r2SCAN ΔSCF on r2SCAN+rVV10 geometries run on α-cristobalite SiO2(101) surface with 4.9 single silanol groups per nm², O atom (in CHMnO2; bonded to C and Mn) of the adsorbed product of the step O-Mn(EtCp)* + HCOOH → O-Mn(O2CH)* + EtCpH (earlier: Mn(EtCp)2 binds at O-H and loses EtCp as EtCpH), areal coverage of 0.61 per square nanometer (remark: not checked against measurements; the product may have lower forms) finished: O 1s binding energy shift relative to O bonded to C in gas-phase HCOOH = -0.85 eV, O 1s binding-energy shift excluding final-state relaxation, relative to O bound to C in gaseous HCOOH = 0.52 eV, core-hole screening part of the O 1s CLS relative to O bonded to C in an isolated HCOOH molecule = -1.37 eV
r2SCAN on r2SCAN+rVV10 geometries run on clean AlN(10-10), N atom (in C6H18N3Ti; bonded to 2 C and Ti, and to Al of the surface; one of 2 alike) of the adsorbed product of the step Ti(NMe2)4 → Ti(NMe2)3* + NMe2*, areal coverage of 1.08 per square nanometer (remark: the product may have lower forms) finished: ground-state q_Bader(N) = -1.42 e, final-state Bader charge of N, including the core-hole charge = -1.29 e, Bader electrons gained by the adsorbate upon core-hole creation (overestimates the charge transfer) = 0.22, peak-to-peak variation of the initial-state nitrogen 1s shift among like atoms = 0.17 eV
r2SCAN on r2SCAN+rVV10 geometries run on bare Pt(111), surface Pt atom (bonded to H and 9 Pt, and to 2 B of the adsorbate; 0.2 Å above the adsorbate-free surface's top heavy atom) beside reacted B2H6 (split into B2H3 (on Pt) and 3 × H (on Pt)), coverage 0.94 per nm² (remark: other products may be lower) finished: ground-state q_Bader(Pt) = -0.24 e, final-state Bader charge of Pt, including the core-hole charge = -0.15 e
r2SCAN+rVV10 on rev-vdW-DF2 geometries run on (110) face of bare tantalum, ordered monolayer of the carboxylic acid C7H5F9O2 (R-COOH → RCOO* + ½ H2, R = 1H,1H,2H,2H-perfluorohexyl), surface density 2.61 molecules per nm², 1 in each cell (remark: not checked against measurements) finished: surface work function prior to functionalisation = 5.02 eV
HSE06 on r2SCAN geometries run on amorphous indium-gallium oxide (1:2 In:Ga), Ga atom (bonded to 4 O; 3.18 Å from the defect) at an O vacancy holding one H (charge -1; as H on metal; the missing O was bonded to 1 In and 2 Ga; nearest metals Ga at 1.6 Å, In at 1.7 Å, Ga at 2.1 Å, Ga at 3.2 Å and Ga at 3.8 Å) (remark: such values missed their lab check; a learned potential made the glass; metals trap two of the electrons, and in HSE06 such forms are almost never as stable as charge +1) finished: ⁷¹Ga quadrupole coupling constant (C_Q) = -12.7 MHz
HSE06 ΔSCF on r2SCAN+rVV10 geometries run on a-InGaZnO4 functionalized with OH at 6.9 groups/nm², N atom (in C2H7GaNO; bonded to 2 C and Ga, and to Ga of the surface) of the adsorbed product of the step O-Ga(NMe2)2* + H2O → O-Ga(NMe2)(OH)* + HNMe2 (earlier: Ga(NMe2)3 monomer binds at O-H and loses NMe2 as HNMe2), areal coverage of 0.86 per square nanometer (remark: its lab check passed, but had no case like this; one small patch, and a learned potential made the glass; the surface is metastable, as it has a lower form; the product may have lower forms) finished: binding energy Eb of the nitrogen 1s level with respect to the vacuum level of the surface without adsorbates (calibrated to one measured line) = 404.17 eV
r2SCAN meta-GGA run on amorphous gallium-zinc oxide (1:5 Ga:Zn), O atom (bonded to 4 Zn; 3.20 Å from the defect) at interstitial H (charge -1; as a hydroxyl; nearest metals Zn at 2.5 Å, Zn at 2.5 Å, Zn at 2.8 Å, Zn at 2.9 Å and Ga at 3.0 Å) (remark: not checked against measurements; a learned potential made the glass; metals trap two of the electrons, and in HSE06 such forms are almost never as stable as charge +1; includes a lasting rearrangement of the glass; without the cell's charged background, about 0.2 eV higher per unit of positive charge; with the core hole its sign may differ) finished: initial-state O 1s core-level binding energy shift relative to the O average in the defect-free film = 0.53 eV, O 1s binding energy shift without final-state effects, relative to the same atom in the absence of the defect = 0.16 eV
RPBE//r2SCAN+rVV10 run on Ge(100)-(2×1):H with one H per dimer atom, etch step (*Ge)2(*GeH)GeH + F2(g) → (*Ge)2(*GeH)GeF + HF(g) (F2 replacing H), cell area 1.28 nm² (remark: not checked against measurements; the molecule's second half may instead land elsewhere or escape) finished: energy of reaction from infinitely separated reactants to surface-bound products prior to desorption = -5.66 eV, E_des of the gaseous product = -0.07 eV